- amorphous SiO2 with 4.1 OH/nm², reaction O-[C3H9Si]* + Ru(EtCp)(NC4H4) → O-Ru(NC4H4)* + [C3H9Si]EtCp (Ru(EtCp)(NC4H4) = (ethylcyclopentadienyl)(pyrrolyl)ruthenium) at a full inhibitor layer of (dimethylamino)trimethylsilane (bound by SiMe3(NMe2) + H* → SiC3H9* + C2H7N; 2.8 per nm²), less one molecule per cell,, lateral cell area: 1.45 nm²: optB88-vdW//r²SCAN+rVV10 (remark: not checked against measurements; a higher saddle may lie on the way; from a constrained structure, not a true saddle; one patch of a glass that a learned potential made; the slab has a lower form) transition-state energy referenced to the reactants at infinite separation 2.94 eV, barrier height measured from the adsorbed state 3.91 eV
- amino-functionalized HfO2(001) (monoclinic phase, μ-NH2 coverage 3.8/nm², μ-OH coverage 3.8/nm²), HfCl4 adsorbed on a full inhibitor layer of butanethiol (bound by BuSH + NH2* → C4H9S* + NH3; 3.8 per nm²), less one molecule per cell,, 1.06 nm² surface unit cell, gas-phase pressure of 10 Pa: transition-state theory on ωB97M-V//r²SCAN+rVV10 (remark: not checked against measurements; the slab has a lower form; with estimated vibrations) log10 of the equilibrium fractional coverage by the intact molecule at 250 °C, ignoring reactions 0.0
- amorphous Al2O3 with 7.2 OH/nm², reaction O-H* + MoO2Cl2 → O-MoO2Cl* + HCl at a full inhibitor layer of octylphosphonic acid (bound by OctPO3H2 → OctPO3H2*; 4.5 per nm²), 1.11 nm² surface unit cell, gas-phase pressure of 10 Pa: transition-state theory on optB88-vdW//r²SCAN+rVV10 (remark: not checked against measurements; an unconfirmed saddle; one patch of a glass that a learned potential made; the reference layer relaxed to a lower form; the slab has a lower form; with estimated vibrations) common logarithm of the net per-site reaction rate in s⁻¹ at 250 °C, competition from other reactions ignored -20.3, common logarithm of the net per-site reaction rate in s⁻¹ at 400 °C, competition from other reactions ignored -15.5, common logarithm of the net per-site reaction rate in s⁻¹ at 550 °C, competition from other reactions ignored -12.6
- clean Ru(0001) surface, reaction HfCl4 → HfCl3* + Cl* at a full inhibitor layer of (dimethylamino)dimethyl(octyl)silane (bound by SiMe2(nOct)(NMe2) → SiC12H28N* + ½ H2; 1.9 per nm²), less one molecule per cell,, lateral cell area: 1.57 nm²: rev-vdW-DF2//r²SCAN+rVV10 (remark: not checked against measurements; the inhibitors move aside, over an unknown barrier; the reference layer relaxed to a lower form) reaction energy to the adsorbed products, relative to the separated reactants -2.38 eV
- amorphous MoO3 with 4.1 × 10¹⁴ OH/cm² (model of Mo native oxide), dimethylbis(methylcyclopentadienyl)hafnium adsorbed, lateral cell area: 1.46 nm²: transition-state theory on r²SCAN+rVV10 (remark: not checked against measurements; one patch of a glass that a learned potential made) activation energy of non-dissociative desorption at 250 °C (Arrhenius) 0.88 eV, lg(A/s⁻¹) for desorption of the undissociated molecule, T = 250 °C 17.6, log10[k_des,mol (s⁻¹)] at 150 °C 7.1, log10[k_des,mol (s⁻¹)] at 250 °C 9.1, log10[k_des,mol (s⁻¹)] at 350 °C 10.5, log10[k_des,mol (s⁻¹)] at 450 °C 11.4
- bare Pt(111), reaction Hf(MeCp)2Me(OMe) → Hf(MeCp)2(OMe)* + Me* (Hf(MeCp)2Me(OMe) = methoxo(methyl)bis(methylcyclopentadienyl)hafnium), 1.07 nm² cell, gas at 10 Pa: transition-state theory on r²SCAN+rVV10 (remark: this method missed its lab check on sticking probabilities; a higher saddle may lie on the way; an approximate top, which may be no true saddle; its electronic state is in doubt; the saddle may be that of another motion; with estimated vibrations) common logarithm of the net per-site reaction rate in s⁻¹ at 150 °C, competition from other reactions ignored 4.1, common logarithm of the net per-site reaction rate in s⁻¹ at 250 °C, competition from other reactions ignored 4.1, common logarithm of the net per-site reaction rate in s⁻¹ at 350 °C, competition from other reactions ignored 4.0, common logarithm of the net per-site reaction rate in s⁻¹ at 450 °C, competition from other reactions ignored 4.0
- Cu(100), with half a layer of Cl in fourfold hollows (c(2×2)), MoO2Cl2 adsorbed, 1.01 nm² cell: rev-vdW-DF2//r²SCAN+rVV10 (remark: not checked against measurements) adsorption energy for molecular (undissociated) adsorption, negative if favourable -0.34 eV
- clean W(110) surface, reaction HfCp(NMe2)3 → Hf(C5H5)(NMe2)2* + NMe2* (HfCp(NMe2)3 = (cyclopentadienyl)tris(dimethylamido)hafnium) at a full inhibitor layer of butyltrihydroxysilane (bound by Si(nBu)(OH)3 → SiC4H11O3* + ½ H2; 5.4 per nm²), less one molecule per cell,, 1.48 nm² surface unit cell, gas-phase pressure of 10 Pa: transition-state theory on rev-vdW-DF2//r²SCAN+rVV10 (remark: not checked against measurements; from a constrained structure, not a true saddle; the final products' energy is unknown; the reference layer relaxed to a lower form; with estimated vibrations) common logarithm of the net per-site reaction rate in s⁻¹ at 150 °C, competition from other reactions ignored -107.0, common logarithm of the net per-site reaction rate in s⁻¹ at 250 °C, competition from other reactions ignored -87.9, common logarithm of the net per-site reaction rate in s⁻¹ at 350 °C, competition from other reactions ignored -74.9
- pristine (100) surface of TiN, reaction LaCp3 → La(C5H5)2* + C5H5* (LaCp3 = tris(cyclopentadienyl)lanthanum) at a full inhibitor layer of butanethiol (bound by BuSH → C4H9S* + ½ H2; 5.6 per nm²), less one molecule per cell,, 1.78 nm² surface unit cell, gas-phase pressure of 10 Pa: transition-state theory on rev-vdW-DF2//r²SCAN+rVV10 (remark: not checked against measurements; from a constrained structure, not a true saddle; the final products' energy is unknown; the reference layer relaxed to a lower form; with estimated vibrations) common logarithm of the net per-site reaction rate in s⁻¹ at 150 °C, competition from other reactions ignored -62.5, common logarithm of the net per-site reaction rate in s⁻¹ at 250 °C, competition from other reactions ignored -50.8, common logarithm of the net per-site reaction rate in s⁻¹ at 350 °C, competition from other reactions ignored -42.8
- clean Co(0001) surface, reaction C4H9S* + H2 → BuSH + H* at a full inhibitor layer of butanethiol (bound by BuSH → C4H9S* + ½ H2; 6.1 per nm²), 1.47 nm² surface unit cell, gas-phase pressure of 10 Pa: transition-state theory on r²SCAN+rVV10 (remark: this method missed its lab check on layers' densities and losses; a higher saddle may lie on the way; a lower path may exist; the saddle may be that of another motion) common logarithm of the net per-site reaction rate in s⁻¹ at 150 °C, competition from other reactions ignored -10.8, common logarithm of the net per-site reaction rate in s⁻¹ at 250 °C, competition from other reactions ignored -7.8, common logarithm of the net per-site reaction rate in s⁻¹ at 350 °C, competition from other reactions ignored -6.0, common logarithm of the net per-site reaction rate in s⁻¹ at 450 °C, competition from other reactions ignored -4.7
- wurtzite-type CoO(0001) surface with a bridging OH coverage of 5.7 nm⁻² (model of the native oxide of Co), reaction O-H* + MoO2Cl2 → O-MoO2Cl* + HCl at a full inhibitor layer of aniline (bound by aniline + OH* → C6H6N* + H2O; 3.6 per nm²), less one molecule per cell,, lateral cell area: 1.40 nm²: r²SCAN+rVV10 (remark: not checked against measurements; the reference layer relaxed to a lower form) transition-state energy referenced to the reactants at infinite separation -0.92 eV, barrier height measured from the adsorbed state 1.32 eV, TS energy on the inhibited surface relative to that on the uninhibited surface, each at its best site 0.72 eV, reaction energy to the adsorbed products, relative to the separated reactants -1.14 eV, energy of the separated products relative to the separated reactants -0.66 eV
- bare Mo(110), reaction C3H8N* + H2 → NMe3 + H* at a full inhibitor layer of trimethylamine (bound by NMe3 → C3H8N* + ½ H2; 3.3 per nm²), 1.54 nm² cell, gas at 10 Pa: transition-state theory on r²SCAN+rVV10 (remark: this method missed its lab check on layers' densities and losses; the saddle may be that of another motion) Arrhenius activation energy at 250 °C, relative to the adsorbed state 0.20 eV, base-10 logarithm of the Arrhenius A factor for reaction from the adsorbed precursor state in s⁻¹ at 250 °C 11.6, log10 of the first-order rate constant for reaction of the adsorbed species, in s⁻¹, at 250 °C 9.7, log10 k_r (reverse reaction, k_r in s⁻¹) at 250 °C 6.6, base-10 logarithm of the reactive sticking coefficient, 250 °C -3.1